We ran RPBE at r²SCAN's lattice on Mg on Ga's site next to O on P's site in zinc-blende GaP [F-43m] (charge -2, Cs symmetry) and found that its average distance between the defect O and its 2 neighbouring Ga atoms in a supercell of 64 lattice sites sampled at a single k-point is 1.928 Å and its bond length r(Mg–O) at the defect centre (64-site cell, one-point Brillouin-zone sampling) is 2.007 Å.